{"compound": "orthorhombic Al3Co3Ru3ZrHf2", "space_group": "Imm2", "method": "PET-OMat-S (machine-learned potential)", "bulk elastic modulus [GPa]": 183}
{"compound": "Cu7IrAl8O16", "space_group": "P2/m", "system": "far pair", "method": "HSE06 hybrid DFT", "remark": "doubtful: it includes the strain energy of another functional's geometry", "defect–defect interaction energy (negative if attractive) [eV]": -0.636}